Simulation summary

Compound  Space group  Case  Theory  Work function Φ [eV]
monoclinic Y6Bi5Te  C2/m  (010) facet, 19.8 Å film  DFT-r2SCAN  3.67